DFT-PBE run on (010) SnMg2Li surface (Cm), d_slab = 8.3 Å finished: calculated band gap = 0.00 eV
PET-OMat-S (machine-learned potential) run on Hg5Se2Te3 (Imm2) (remark: without LO-TO splitting) finished: highest zone-center phonon frequency = 155 cm⁻¹
DFT-PBE run on Al8TiTa (P2/m), Ga substituting for Al (Ga_{Al}) (site 1 of 4), substitution level 1/32 finished: lattice constant a = 5.128 Å, lattice constant b = 2.945 Å, lattice constant c = 11.27 Å, mean distance from the doped site to its 12 nearest neighbours = 2.893 Å, change in volume per atom = 0.013 %
DFT-PBE run on low quartz (silicon(IV) oxide), (0001) surface, d_slab = 7.3 Å finished: ionization potential = 8.43 eV [experiment: SiO2 (amorphous): ionisation energy = 9.4 eV]
r2SCAN+SOC run on Cd2Th (P6/mmm) finished: density of states within about 0.2 eV of the Fermi level = 0.763 states/eV per atom, mean Fermi velocity = 4.730 10⁵ m/s
DFT-PBE run on calcium subnitride, (11-20) thin film, thickness ≈ 9 Å, Ba substituted for the outermost Ca finished: work function = 2.04 eV
DFT-PBE run on Hf3S5Te, Sb substituting for Te (Sb_{Te}) in a sheet, substitution level 1/4 finished: work function = 5.57 eV
DFT-r2SCAN run on Al3CuNiCo (Amm2) finished: formation energy = -0.49 eV per atom